DFT results

HSE06+D3 gives BiSb5Se9 (P31m) an energy of mixing from Bi2Se3 and Sb2Se3 in the P-3m1 structure of -1.162 meV/atom.